## WMo2N3 (space group C2/m), +3.6% shear strain between [100] and [010]
PET-MAD-S 1.6 (machine-learned potential) results
strain energy per atom: 8.812 meV per atom
τ_shear: 7.987 GPa